Calculated properties

## clean TiN(100) surface, MoF6 adsorbed on a full inhibitor layer of acetylacetone (enol) (bound by Hacac → C5H7O2* + ½ H2; 3.4 per nm²), less one molecule per cell,, 1.78 nm² cell
transition-state theory on r²SCAN+rVV10 results
remark: not checked against measurements; with estimated vibrations
Arrhenius activation energy of molecular desorption at 400 °C: 4.52 eV
log10(A_des / s⁻¹) for molecular desorption at 400 °C: 17.8
common logarithm of k_des in s⁻¹ for the molecularly adsorbed species leaving intact at 250 °C: -25.8
common logarithm of k_des in s⁻¹ for the molecularly adsorbed species leaving intact at 400 °C: -16.0
common logarithm of k_des in s⁻¹ for the molecularly adsorbed species leaving intact at 550 °C: -9.9

## O-precovered Ru(0001) (θ = 0.25 ML, hcp hollows, 2×2 structure), tetrakis(ethylmethylamido)hafnium adsorbed, 1.01 nm² cell
transition-state theory on optB88-vdW//r²SCAN+rVV10 results
remark: not checked against measurements; crowded by its periodic images
Arrhenius activation energy of molecular desorption at 250 °C: 2.70 eV
common logarithm of k_des in s⁻¹ for the molecularly adsorbed species leaving intact at 150 °C: -8.7
common logarithm of k_des in s⁻¹ for the molecularly adsorbed species leaving intact at 250 °C: -2.5
common logarithm of k_des in s⁻¹ for the molecularly adsorbed species leaving intact at 350 °C: 1.6
common logarithm of k_des in s⁻¹ for the molecularly adsorbed species leaving intact at 450 °C: 4.6

## a-Si₃N₄ with an areal density of 4.3 per nm² for NH₂ and 4.3 per nm² for NH, tricarbonyl(2,3-dimethylbutadiene)ruthenium adsorbed, 1.16 nm² cell
transition-state theory on rev-vdW-DF2//r²SCAN+rVV10 results
remark: not checked against measurements; one patch of a glass that a learned potential made; the slab has a lower form
Arrhenius activation energy of molecular desorption at 250 °C: 0.56 eV
common logarithm of k_des in s⁻¹ for the molecularly adsorbed species leaving intact at 150 °C: 11.2
common logarithm of k_des in s⁻¹ for the molecularly adsorbed species leaving intact at 250 °C: 12.5

## methylated amorphous SiO2 (a model of SiOCH), with 2.8 Si-CH3 and 1.4 OH per nm², bis(cyclopentadienyl)dihydridomolybdenum adsorbed, 1.45 nm² cell
transition-state theory on rev-vdW-DF2//r²SCAN+rVV10 results
remark: not checked against measurements; one patch of a glass that a learned potential made; the slab may have a lower form
Arrhenius activation energy of molecular desorption at 250 °C: 0.68 eV
common logarithm of k_des in s⁻¹ for the molecularly adsorbed species leaving intact at 150 °C: 9.1
common logarithm of k_des in s⁻¹ for the molecularly adsorbed species leaving intact at 250 °C: 10.7
common logarithm of k_des in s⁻¹ for the molecularly adsorbed species leaving intact at 350 °C: 11.7
common logarithm of k_des in s⁻¹ for the molecularly adsorbed species leaving intact at 450 °C: 12.4

## bare tungsten(110), bis(ethylbenzene)molybdenum adsorbed on a full inhibitor layer of aniline (bound by aniline → C6H6N* + ½ H2; 2.0 per nm²), 1.48 nm² cell
transition-state theory on optB88-vdW//r²SCAN+rVV10 results
remark: not checked against measurements; a structure isn't fully relaxed; with estimated vibrations
Arrhenius activation energy of molecular desorption at 250 °C: 1.19 eV
common logarithm of k_des in s⁻¹ for the molecularly adsorbed species leaving intact at 150 °C: 4.3
common logarithm of k_des in s⁻¹ for the molecularly adsorbed species leaving intact at 250 °C: 7.0
common logarithm of k_des in s⁻¹ for the molecularly adsorbed species leaving intact at 350 °C: 8.8

## bare molybdenum(110), MoCl5 adsorbed on a full inhibitor layer of (dimethylamino)trimethylsilane (bound by SiMe3(NMe2) → SiC5H14N* + ½ H2; 2.0 per nm²), 1.54 nm² cell
transition-state theory on r²SCAN+rVV10 results
remark: not checked against measurements; the inhibitors move aside, over an unknown barrier; with estimated vibrations
Arrhenius activation energy of molecular desorption at 400 °C: 3.74 eV
log10(A_des / s⁻¹) for molecular desorption at 400 °C: 18.1
common logarithm of k_des in s⁻¹ for the molecularly adsorbed species leaving intact at 250 °C: -18.0
common logarithm of k_des in s⁻¹ for the molecularly adsorbed species leaving intact at 400 °C: -10.0
common logarithm of k_des in s⁻¹ for the molecularly adsorbed species leaving intact at 550 °C: -4.9

## hydroxylated m-ZrO₂(1̄11), bridging OH coverage 4.5 nm⁻², tricarbonyl(trimethylenemethane)ruthenium adsorbed on a full inhibitor layer of butylphosphonic acid (bound by BuPO3H2 + OH* → PC4H10O3* + H2O; 4.5 per nm²), 1.33 nm² cell
transition-state theory on r²SCAN+rVV10 results
remark: not checked against measurements; the reference layer relaxed to a lower form; with estimated vibrations
Arrhenius activation energy of molecular desorption at 250 °C: 0.50 eV
log10(A_des / s⁻¹) for molecular desorption at 250 °C: 17.6
common logarithm of k_des in s⁻¹ for the molecularly adsorbed species leaving intact at 150 °C: 11.6
common logarithm of k_des in s⁻¹ for the molecularly adsorbed species leaving intact at 250 °C: 12.8

## amorphous HfO2 with 6.7 OH per nm², MoO2Cl2 adsorbed on a full inhibitor layer of (dimethylamino)trimethylsilane (bound by SiMe3(NMe2) + H* → SiC3H9* + C2H7N; 2.5 per nm²), 1.19 nm² cell
transition-state theory on r²SCAN+rVV10 results
remark: not checked against measurements; one patch of a glass that a learned potential made; with estimated vibrations
Arrhenius activation energy of molecular desorption at 400 °C: 1.14 eV
log10(A_des / s⁻¹) for molecular desorption at 400 °C: 17.8
common logarithm of k_des in s⁻¹ for the molecularly adsorbed species leaving intact at 250 °C: 6.8
common logarithm of k_des in s⁻¹ for the molecularly adsorbed species leaving intact at 400 °C: 9.2
common logarithm of k_des in s⁻¹ for the molecularly adsorbed species leaving intact at 550 °C: 10.8

## (0001) surface of wurtzite CoO bearing 5.7 bridging OH groups per square nanometre, representing cobalt native oxide, butanethiol adsorbed, 1.40 nm² cell
transition-state theory on r²SCAN+rVV10 results
remark: not checked against measurements; includes a rearrangement of the surface
Arrhenius activation energy of molecular desorption at 250 °C: 1.04 eV
log10(A_des / s⁻¹) for molecular desorption at 250 °C: 17.5
common logarithm of k_des in s⁻¹ for the molecularly adsorbed species leaving intact at 150 °C: 5.1
common logarithm of k_des in s⁻¹ for the molecularly adsorbed species leaving intact at 250 °C: 7.5
common logarithm of k_des in s⁻¹ for the molecularly adsorbed species leaving intact at 350 °C: 9.1
common logarithm of k_des in s⁻¹ for the molecularly adsorbed species leaving intact at 450 °C: 10.2

## a-TiO₂ with a surface OH coverage of 4.1 per nm², bis(cyclopentadienyl)ruthenium adsorbed, 1.46 nm² cell
transition-state theory on optB88-vdW//r²SCAN+rVV10 results
remark: not checked against measurements; one patch of a glass that a learned potential made
Arrhenius activation energy of molecular desorption at 250 °C: 1.07 eV
common logarithm of k_des in s⁻¹ for the molecularly adsorbed species leaving intact at 150 °C: 3.6
common logarithm of k_des in s⁻¹ for the molecularly adsorbed species leaving intact at 250 °C: 6.1
common logarithm of k_des in s⁻¹ for the molecularly adsorbed species leaving intact at 350 °C: 7.7
common logarithm of k_des in s⁻¹ for the molecularly adsorbed species leaving intact at 450 °C: 8.9

## a-Al₂O₃ with a surface OH coverage of 7.2 per nm², MoCl5 adsorbed on a full inhibitor layer of benzotriazole (bound by benzotriazole + OH* → C6H4N3* + H2O; 3.6 per nm²), less one molecule per cell,, 1.11 nm² cell
transition-state theory on r²SCAN+rVV10 results
remark: not checked against measurements; one patch of a glass that a learned potential made; the slab has a lower form; with estimated vibrations
Arrhenius activation energy of molecular desorption at 400 °C: 1.50 eV
log10(A_des / s⁻¹) for molecular desorption at 400 °C: 18.8
common logarithm of k_des in s⁻¹ for the molecularly adsorbed species leaving intact at 250 °C: 4.3
common logarithm of k_des in s⁻¹ for the molecularly adsorbed species leaving intact at 400 °C: 7.6
common logarithm of k_des in s⁻¹ for the molecularly adsorbed species leaving intact at 550 °C: 9.6

## amorphous Si₂N₂O with surface coverages of 1.7 nm⁻² for NH₂, 3.4 nm⁻² for OH and 3.4 nm⁻² for NH, SiH3Cl adsorbed, 1.18 nm² cell
transition-state theory on optB88-vdW//r²SCAN+rVV10 results
remark: not checked against measurements; one patch of a glass that a learned potential made; the slab has a lower form
Arrhenius activation energy of molecular desorption at 250 °C: 0.39 eV
common logarithm of k_des in s⁻¹ for the molecularly adsorbed species leaving intact at 150 °C: 11.1
common logarithm of k_des in s⁻¹ for the molecularly adsorbed species leaving intact at 250 °C: 12.0
common logarithm of k_des in s⁻¹ for the molecularly adsorbed species leaving intact at 350 °C: 12.6
common logarithm of k_des in s⁻¹ for the molecularly adsorbed species leaving intact at 450 °C: 13.0

## bare copper(111), bis(ethylcyclopentadienyl)ruthenium adsorbed on a full inhibitor layer of 3-hexyne (bound by hexyne → C6H9* + ½ H2; 2.7 per nm²), less one molecule per cell,, 1.48 nm² cell
transition-state theory on optB88-vdW//r²SCAN+rVV10 results
remark: not checked against measurements; with estimated vibrations
Arrhenius activation energy of molecular desorption at 250 °C: 1.08 eV
common logarithm of k_des in s⁻¹ for the molecularly adsorbed species leaving intact at 150 °C: 5.4
common logarithm of k_des in s⁻¹ for the molecularly adsorbed species leaving intact at 250 °C: 7.9
common logarithm of k_des in s⁻¹ for the molecularly adsorbed species leaving intact at 350 °C: 9.5

## a-WO₃ with 4.1 OH/nm² (W native oxide model), MoOF4 adsorbed, 1.46 nm² cell
transition-state theory on ωB97M-V//r²SCAN+rVV10 results
remark: not checked against measurements; one patch of a glass that a learned potential made
Arrhenius activation energy of molecular desorption at 250 °C: 0.91 eV
common logarithm of k_des in s⁻¹ for the molecularly adsorbed species leaving intact at 150 °C: 6.2
common logarithm of k_des in s⁻¹ for the molecularly adsorbed species leaving intact at 250 °C: 8.3
common logarithm of k_des in s⁻¹ for the molecularly adsorbed species leaving intact at 350 °C: 9.7
common logarithm of k_des in s⁻¹ for the molecularly adsorbed species leaving intact at 450 °C: 10.7